According to r2SCAN meta-GGA, LiInSi$_{2}$O$_{6}$ in C2/c has an ε$_{inf}$ of 2.91, an ionic part of the relative permittivity of 4.33, an index of refraction (n) of 1.71, a birefringence magnitude of 0.021, an electronic zero-frequency reflectivity R(0) of 0.068 and a clamped-ion polarisability of 10.5 Å³ per formula unit.
According to HSE06 hybrid DFT, MgSn(SO4)2 in C2/m has an ε$_{inf}$ of 2.90, an index of refraction (n) of 1.70, a birefringence magnitude of 0.036, an electronic zero-frequency reflectivity R(0) of 0.067 and a clamped-ion polarisability of 14.5 Å³ per formula unit.
At the r2SCAN+U level, CeH2CP2O6 in C2/m, #12 shows an ε$_{inf}$ of 3.81, an ionic part of the relative permittivity of 6.22, an index of refraction (n) of 1.95, a birefringence magnitude of 0.184, an electronic zero-frequency reflectivity R(0) of 0.104 and a clamped-ion polarisability of 16.4 Å³ per formula unit.
According to HSE06 hybrid DFT, Sr$_{3}$NiIrO$_{6}$ in R$\bar{3}$c has an ε$_{inf}$ of 4.48, an index of refraction (n) of 2.12, a birefringence magnitude of 0.262, an electronic zero-frequency reflectivity R(0) of 0.128 and a clamped-ion polarisability of 19.0 Å³ per formula unit.
According to r2SCAN meta-GGA, spinel zinc indate in Fd$\bar{3}$m has an ε$_{inf}$ of 4.22, an ionic part of the relative permittivity of 6.32, an index of refraction (n) of 2.05, a birefringence magnitude of 0.000, an electronic zero-frequency reflectivity R(0) of 0.119 and a clamped-ion polarisability of 11.0 Å³ per formula unit.
At the r2SCAN meta-GGA level, Ag3PS4 in P-43n (remark: has imaginary modes) shows an ε$_{inf}$ of 6.69, an ionic part of the relative permittivity of 6.62, an index of refraction (n) of 2.59, a birefringence magnitude of 0.000, an electronic zero-frequency reflectivity R(0) of 0.196 and a clamped-ion polarisability of 26.0 Å³ per formula unit.
At the r2SCAN meta-GGA level, strontium metagermanate in P2$_{1}$2$_{1}$2$_{1}$ shows an ε$_{inf}$ of 3.04, an ionic part of the relative permittivity of 7.05, an index of refraction (n) of 1.74, a birefringence magnitude of 0.013, an electronic zero-frequency reflectivity R(0) of 0.073 and a clamped-ion polarisability of 7.24 Å³ per formula unit.
According to r2SCAN+U and HSE06, La3WO7 in P21/m has an ε$_{inf}$ of 4.63, an index of refraction (n) of 2.15, a birefringence magnitude of 0.156, an electronic zero-frequency reflectivity R(0) of 0.134, a clamped-ion polarisability of 21.4 Å³ per formula unit and a highest infrared-active longitudinal optical mode frequency of 695 cm⁻¹.
At the HSE06 hybrid DFT level, Ba$_{2}$SrTi$_{3}$O$_{9}$ in Cmm2 shows an ε$_{inf}$ of 5.01, an index of refraction (n) of 2.24, a birefringence magnitude of 0.082, an electronic zero-frequency reflectivity R(0) of 0.146 and a clamped-ion polarisability of 25.8 Å³ per formula unit.
According to HSE06 hybrid DFT, zinc blende ZnPo has an ε$_{inf}$ of 10.5, an index of refraction (n) of 3.24, a birefringence magnitude of 0.000, an electronic zero-frequency reflectivity R(0) of 0.279 and a clamped-ion polarisability of 11.3 Å³ per formula unit.
According to r2SCAN and r2SCAN+rVV10, indium tribromide in C2/m has an ε$_{inf}$ of 3.81, an ionic part of the relative permittivity of 3.18, an index of refraction (n) of 1.95, a birefringence magnitude of 0.134, an electronic zero-frequency reflectivity R(0) of 0.104 and a clamped-ion polarisability of 14.3 Å³ per formula unit.
According to r2SCAN and r2SCAN+rVV10, LaAgSe$_{2}$ in P2$_{1}$/c has an ε$_{inf}$ of 8.61, an ionic part of the relative permittivity of 10.1, an index of refraction (n) of 2.93, a birefringence magnitude of 0.142, an electronic zero-frequency reflectivity R(0) of 0.242 and a clamped-ion polarisability of 17.1 Å³ per formula unit.
At the HSE06 hybrid DFT level, TiSnF$_{6}$ in Fm$\bar{3}$m shows an ε$_{inf}$ of 2.49, an index of refraction (n) of 1.58, a birefringence magnitude of 0.000, an electronic zero-frequency reflectivity R(0) of 0.050 and a clamped-ion polarisability of 12.3 Å³ per formula unit.
At the HSE06 hybrid DFT level, Sr2Hf3O8 in C2/m shows an ε$_{inf}$ of 3.36, an index of refraction (n) of 1.83, a birefringence magnitude of 0.148, an electronic zero-frequency reflectivity R(0) of 0.087 and a clamped-ion polarisability of 20.7 Å³ per formula unit.
According to HSE06 hybrid DFT, praseodymium zirconate in Fd$\bar{3}$m has an ε$_{inf}$ of 4.18, an index of refraction (n) of 2.04, a birefringence magnitude of 0.000, an electronic zero-frequency reflectivity R(0) of 0.118 and a clamped-ion polarisability of 19.1 Å³ per formula unit.
At the r2SCAN meta-GGA level, K$_{3}$LuSi$_{2}$O$_{7}$ in P6$_{3}$/mmc (remark: has imaginary modes) shows an ε$_{inf}$ of 2.64, an index of refraction (n) of 1.62, a birefringence magnitude of 0.010, an electronic zero-frequency reflectivity R(0) of 0.056, a clamped-ion polarisability of 16.7 Å³ per formula unit and a highest infrared-active longitudinal optical mode frequency of 1102 cm⁻¹.